Simulation summary

Task: estimate the DFT-r2SCAN result for trigonal Be3Mg5S6Se2 [P3m1, trigonal].
Answer: V/N 20.2 A^3/atom

Task: estimate the rVV10 result for rhombohedral Ca2IrNi [R3m, rhombohedral].
Answer: V/N 26.9 A^3/atom